Calculated properties

At the rev-vdW-DF2 level, *Ti(CH$_{3}$)Cl$_{3}$ + *AlH$_{3}$ → *Ti(CH$_{3}$)Cl$_{2}$ + *AlH$_{3}$Cl on Al-terminated Al$_{3}$Ti(110) shows a breaking Ti-Cl bond distance at the TS of 3.15 Å, a forming Cl-Al bond distance at the TS of 2.63 Å, a rigid-slab imaginary frequency at the first-order saddle point, given as a positive number of 92 1/cm, a net Bader charge of the adsorbate at the transition state of -2.65 e and a ZPE(TS) − ZPE(reactant state) of 0.01 eV.